First-principles data

Crystal  Symmetry  System  Method  Lowest q = 0 optical phonon frequency ν_opt (minus sign if imaginary) [cm⁻¹]
BaSrGe2S6  P-6m2  -  SevenNet-l3i5 (machine-learned potential)  -69.36
BaAl2SnO6  I-42m  -  MACE-MPA-0 (machine-learned potential)  -202.8
zinc silicon nitride  R3m  at 6 GPa  PBE+D3(BJ)  158.7
cubic CsSnBr3  Pm-3m  -  PBE  -34.63
ordered In0.5Ga0.5Sb  P3m1  -3% uniaxial strain along [11-20], other dimensions held  PET-OMAD-S (machine-learned potential)  30.03
tin monosulfide  -  2D sheet  LDA  42.25
ordered Cs0.5Na0.5H  R-3m  -  PET-OMat-S (machine-learned potential)  38.96
potassium hexachlorostannate  Fm-3m  at 1 GPa  PBEsol  -43.51